Computed values

Task: estimate the r2SCAN+U result for Ca16Cr15VO48 [P-1, no. 2].
Answer: density 4.42 g/cm³ and energy above competing phases 47 meV/atom

Q: What does r²SCAN give for Ag32F [Pm-3m] (no spin)?
A: The density is 10.10 g/cm³, the cohesive energy is 2.85 eV/atom and the states at Fermi level is 0.278 per eV per atom.

Q: What does PBE0 give for Zr15TaO32 [P1, no. 1] (remark: the magnetic order is undecided)?
A: The net moment is 0.0 μB per atom.

Task: estimate the r²SCAN result for V3TcB4 [Pmm2, no. 25].
Answer: shear modulus 228 GPa and Young's modulus 547 GPa

Task: estimate the a learned potential, on slabs that it relaxed and DFT didn't result for FeSi3 [P21/m].
Answer: mean surface energy of the equilibrium shape, from slabs that a learned potential relaxed and DFT didn't 1.82 J/m², share of the equilibrium shape on its main form of face, from slabs that a learned potential relaxed and DFT didn't 20 %, flatness of the equilibrium shape, from slabs that a learned potential relaxed and DFT didn't 1.01, elongation of the equilibrium shape, from slabs that a learned potential relaxed and DFT didn't 1.05 and sphericity of the equilibrium shape, from slabs that a learned potential relaxed and DFT didn't 0.96

Task: estimate the r²SCAN result for Sc2Co5B4 (111) [Pbam, no. 55].
Answer: work function 3.6 eV

Q: What does r²SCAN give for Sn7Ge16TaO48 [C2]?
A: The energy of formation is -1.8 eV per atom.

Q: What does HSE06 give for CaZrO3 [Cmcm, no. 63]?
A: The theoretical band gap is 5.2 eV.